alpha-Al2O3 (R-3c), Sc on Al's site, in its lowest form at each charge by DD-r²SCAN (remark: not checked against measurements) → relaxation volume for q = -1, E$_F$ at the VBM 10.7 Å^3, charge-state -1 relaxation volume, Fermi level pinned to the conduction band edge 2.6 Å^3
gaseous Rh(OMe)2, name: dimethoxorhodium by binary-encounter-Bethe (BEB) theory on G0W0 levels//ωB97X-D3(BJ) (remark: not checked against measurements) → ⟨σ$_{ion}$ v⟩ for Maxwellian electrons at kT_e = 2 eV 5.7e-16 m³/s, ⟨σ$_{ion}$ v⟩ for Maxwellian electrons at kT_e = 3 eV 4e-15 m³/s, ⟨σ$_{ion}$ v⟩ for Maxwellian electrons at kT_e = 5 eV 2.3e-14 m³/s, ⟨σ$_{ion}$ v⟩ for Maxwellian electrons at kT_e = 10 eV 1.1e-13 m³/s
Re_3 on clean TiC(100), lowest-energy geometry found, no chemical reaction with the support by RPBE (remark: the same calculation in r2SCAN+rVV10 missed its lab check) → cluster binding energy per atom vs. separated adatoms on the surface (positive = bound) 0.73 eV, dissociation energy for loss of one atom as an isolated adatom 1.41 eV, formation energy per atom with respect to bulk metal 2.33 eV, mean adsorption energy per atom relative to free atoms (positive = exothermic) 4.71 eV
Si dangling bond with three N back-bonds where P replaces the Si, near the Si$_3$N$_4$/GaN interface on the polar faces, 5.1 Å into amorphous Si$_3$N$_4$ from interface 2 (N face, (000$\bar{1}$), of GaN) by HISS (remark: one site in one model; one charge is only metastable; the same calculation in HSE06 missed its lab check) → ε(-1/-2) − E$_{VBM}$, GaN 4.14 eV
sinoite (Si$_2$N$_2$O), Ni substituting for Si (Ni$_{Si}$), charge -1, spin 3/2, about C1 symmetry, nucleus: Ni with 1 O at 1.78 Å and 3 N at 1.87 to 1.88 Å, part of the defect and with the most spin by PBEsol on HSE06 geometries → Voronoi spin population of the atom 1.803 electrons
the reaction HI* → H* + I* on Ru(0001) precovered with 6.9 CH3 per nm², 1.02 nm² cell by RPBE//rev-vdW-DF2 (remark: not checked against measurements) → reaction energy at infinite separation of the adsorbed species -1.49 eV
silicon (100)-(2×1) with a single hydrogen on each dimer atom, etch step F(g) → F (on its neighbour Si), with the surface's Si-Si parted (the first reaction of F• near the Si-Si back bond of (*Si)2(*SiH)SiF), simulation cell with a 1.18 nm² cross-section parallel to the surface by r²SCAN+rVV10 (remark: its electronic state is in doubt) → new silicon–fluorine bond length in the product 1.66 angstrom
CdTe (F-43m) with Al on 3.12% of the Cd sites (4.5×10²⁰ cm⁻³), periodic array of neutral dopants, at the undoped r2SCAN+rVV10 lattice, no spin-orbit coupling by LAK on r²SCAN geometries (remark: not checked against measurements; the sampled k-points may miss some valleys) → Fermi level relative to the conduction band minimum 0.949 eV
hydroxylated monoclinic HfO2(-111), with 2.3 terminal OH and 2.3 bridging OH per nm², recoil ejection of H from the surface, kick along the outward normal to the H atom, which has 1 H-O bond to the surface and is outermost, 1.31 nm² cell at 0 K, one trajectory after a recoil of 5.892 eV by r²SCAN molecular dynamics → increase in potential energy at t = 1.69 fs 1.75 eV, increase in potential energy at t = 3.93 fs 3.93 eV, increase in potential energy at t = 8.69 fs 5.02 eV, increase in potential energy at t = 16.61 fs 5.17 eV, increase in potential energy at t = 24.5 fs 5.19 eV
CN(ads) on (Al,Ir)-terminated IrAl(110) with preadsorbed Al (15.6 nm⁻²), 1.02 nm² of surface per periodic cell by optB88-vdW//rev-vdW-DF2 (remark: the same calculation in rev-vdW-DF2 missed its lab check on clean surfaces; the surface itself rearranges) → energy of formation from CH$_4$(g), NH$_3$(g) and H$_2$(g) 2.33 eV, ΔΔE_ads vs. clean surface (positive = weaker binding) 0.27 eV
non-crystalline SiO$_2$ carrying 4.1 OH per nm² of surface, F atom (in a molecule with no bond to the surface; bonded to Si; accepting an H bond from O) of intact adsorbed SiMe3F, adsorption density 0.69 nm⁻² by r²SCAN on r²SCAN+rVV10 geometries (remark: one small patch, and a learned potential made the glass; the surface is metastable, as it has a lower form) → ground-state Bader charge of F -0.87 e, atoms-in-molecules (AIM) charge on F with the core vacancy present and its charge counted -0.05 e, extra electrons in the adsorbate's Bader volumes with the core hole relative to the ground state (overestimate of charge transfer) 0.06
diffusion of the pair of substitutional Pd and a vacancy on Al sites along the Σ5 (210)[001] symmetric tilt grain boundary in L12 Al3Sc by r²SCAN (remark: not checked against measurements) → E$_{seg}$ relative to the same defect in bulk Al$_3$Sc (negative = bound) -1.77 eV
freestanding rutile-type TiO$_2$ (P42/mnm) nanosheet with (110) faces and a thickness of 6 cation layers, 2×1 cell, bare, 2 Ga and 1 V_O per 38 Å² cell with Ga substituted for Ti, dopants in the middle layers by r²SCAN+rVV10 (remark: not checked against measurements) → solution energy (taking up β-Ga2O3 and giving off rutile TiO2) 0.929 eV per Ga, absolute difference in vacuum-level step between the doped and undoped films 0.37 eV
gaseous HSO2, name: hydridodioxosulfur by G0W0@ωB97X-D3(BJ)//ωB97X-D3(BJ) (remark: not checked against measurements) → vertical ionization energy from occupied level 1 (counted from the HOMO, degenerate levels as one) 10.7 eV, vertical ionization energy from occupied level 2 (counted from the HOMO, degenerate levels as one) 12.5 eV, vertical ionization energy from occupied level 3 (counted from the HOMO, degenerate levels as one) 13.1 eV, vertical ionization energy from occupied level 4 (counted from the HOMO, degenerate levels as one) 13.5 eV, vertical ionization energy from occupied level 5 (counted from the HOMO, degenerate levels as one) 13.8 eV, vertical ionization energy from occupied level 6 (counted from the HOMO, degenerate levels as one) 16.0 eV
Si0.5Ge0.5(100), with OH on each dimer's Si and H on its Ge, on alternate sides of the row, etch step (*Ge)2(*GeH)Si(OH) + HF(g) + H2O(g) → (*Ge)2SiF(OH) + *GeH2 + H2O(g) (HF breaking the Si-Ge dimer bond, with H2O as the proton's relay), at the Si that starts bonded to O at 1.66, Ge at 2.39, Ge at 2.39 and Ge at 2.46 Å, whose 2.46 Å bond breaks, 1.22 nm² cell by transition-state theory on rev-vdW-DF2//r²SCAN+rVV10 (remark: r2SCAN+rVV10 missed its lab check on barriers; one random arrangement of the alloy) → base-10 logarithm of the first-order rate constant in s⁻¹ for reaction of the adsorbed reactant at 25 °C -2.8, base-10 logarithm of the first-order rate constant in s⁻¹ for reaction of the adsorbed reactant at 250 °C 2.8, base-10 logarithm of the first-order rate constant in s⁻¹ for reaction of the adsorbed reactant at 600 °C 5.7
product complex (PC) for the ligand exchange InHF$_2$(g) + AlH$_3$(g) → InH$_2$F(g) + AlH$_2$F(g), total electron spin 0 by ωB97M-V//ωB97X-D3(BJ) (remark: not checked against measurements) → relative enthalpy ΔH at 298 K (isolated reactants taken as zero) -338.1 kJ/mol